DFT results

Formula	System	Method	Remark	Principal ¹⁷O hyperfine value (smallest in size) [MHz]	Principal ¹⁷O hyperfine value (middle in size) [MHz]	Principal ¹⁷O hyperfine value (largest in size) [MHz]	Core-polarization part of the isotropic ¹⁷O hyperfine coupling [MHz]
monoclinic hafnium(IV) oxide	La-on-Hf substitution (La_Hf), charge +2, spin 3/2, about C1 symmetry, nucleus: O with 1 O at 2.09 Å and 4 Hf at 2.20 to 2.45 Å, 8.04 Å from the atom with the most spin	HSE06	a lower, rearranged state exists	-0.18	-0.49	-74.3	21.1